When zinc replacing aluminum in Rh2O3(II)-type alumina (1 out of 16) is calculated with HSE, the calculated widest gap near the Fermi level is 6.069 eV, the calculated gap between filled and empty levels is 0.762 eV, the net spin moment of the cell is 1 μB and the largest spin moment on one atom is 0.257 μB. As measured, undoped Al2O3 (phase not stated) has a band gap of 8.8 eV (direct).
When Fe substituting for Pt (next to 12 Pt) in MgPt7 [Fm-3m] (14.3% Fe) is calculated with LAK, the density of states within about 0.4 eV of the Fermi level is 0.595 states/eV per atom, the spin polarisation near the Fermi level is -2.57 %, the net spin moment of the cell is 5.626 μB and the largest spin moment on one atom is 3.622 μB.